Calculated properties

We ran PBEsol on Hf3TiMo4N4 in I4mm and found that its ΔE_f is -1.22 eV per atom. We ran r2SCAN on a CoPt(11-20) slab in #160 (thickness t = 6.7 Å) and found that its mean nearest-neighbour distance is 2.468 Å, its slab thickness d between the centres of the outermost atoms is 5.414 Å and its minimum interatomic distance is 2.257 Å. When Ni substituting for Co in ThCoSb in F-43m (1 in 8) is calculated with HSE06, the calculated widest gap in the density of states around E_F is 0.996 eV and the calculated HOMO-LUMO gap is 0.000 eV. When an ordered Cd0.25Zn0.75Se0.5Te0.5(11-20) slab in #160 (thickness t = 10.5 Å) is calculated with HISS, the calculated E_g^dir is 2.662 eV. We ran PBEsol on a V6Mo(100) slab in #12 (thickness t = 4.4 Å) and found that its electronic density of states near the Fermi level (within about 0.2 eV) is 1.211 states/eV per atom. We ran HSE06 on a Cu3InSe4(100) slab in #121 (thickness t = 5.6 Å) and found that its calculated E_g^dir is 1.280 eV. We ran r2SCAN on the point defect Pb(Na) in Na2SnF6 in #162 (site fraction 1/6) and found that its cell parameter a is 5.610 Å, its length of lattice vector c is 4.771 Å, its average distance from the impurity site to the 6 nearest atoms is 2.440 Å and its change in cell volume per atom is 7.423 %. When the neutral point defect V(La) in La2RhPtP2 in #156 (relative to the pure elements, supercell of 54 atoms) is calculated with LDA (remark: doubtful: it includes the strain energy of another functional's geometry), the formation enthalpy is 5.46 eV.